Computed values

compound & case & functional & remark & easier-direction activation barrier for a domain-wall step across the defect [eV] & barrier to the wall stepping through the defect in the less favourable direction [eV] & overall energy barrier for the domain wall to pass the defect, easier direction [eV] & E$_{a}$ for domain-wall motion past the defect (overall, hard direction) [eV] \\
\hline
Mg-doped 180° (100) domain wall (Mg on the Hf site) in the polar orthorhombic Pca2_1 phase of HfO$_{2}$ & tetragonal order reversed, polar layers in registry, q = -2 e, defect site (0, 0, 0) referred to the non-polar parent cell, 1 defect / 51 Å² of wall, O-through-cation-plane wall motion & LDA on r2SCAN+rVV10 geometries & not checked against measurements; uncorrected for its images' field, which can attract the wall & 0.028 & 0.534 & 0.474 & 0.534 \\
F in place of O at the 180° domain wall on (21-30) in wurtzite ZnO & an IDB* with a kink every 2½ cells, whose step moves those kinks, charge +1, one defect per 89 Å² of wall & HSE06 on r2SCAN+rVV10 geometries & not checked against measurements; uncorrected for its images' field, which can attract the wall & 0.360 & 0.362 & 0.632 & 0.686 \\